According to r²SCAN on r²SCAN+rVV10 geometries, a free-standing (001) film of 6 cation layers cut from polar orthorhombic (Pca21) ZrO2 (polar axis c, 1×2 cell, with 2 × (OH⁻ added on the positive face and H⁺ added on the negative face), doped with 1 Sn for Zr per 53 Å² cell, dopants in the outermost cation layer at the polarization's positive face) (remark: not checked against measurements) has a solution energy (taking up rutile SnO2 and giving off monoclinic ZrO2) of -0.060 eV per Sn.